Simulation summary

| formula | symmetry | system | functional | calculated energy gap [eV] |
|---|---|---|---|---|
| Cd2InGa3O8 | R-3m | same cell size and shape as Zn2InGa3O8 | DSH | 4.75 |
| Pb2Sb2O4BrCl | Amm2 | uniaxial [001] strain of -1.6% | LAK | 2.43 |
| Ge5SSe3Te | R3m | - | HSE12 | 0.78 |
| KNaTeCl6 | P312 | - | HSE06 | 3.88 |
| NaTaOCl4 | C2 | (100) in-plane biaxial strain of -1.6% | DD-RSH-CAM | 5.19 |
| YInS2 | R-3m | same cell size and shape as ScInS2 | LDA | 0.43 |
| Hf3S4Se2 | P31m | - | DSH | 1.83 |
| NbCuNi6 | Cmmm | (001) in-plane biaxial strain of -1% | PBEsol | 0.00 |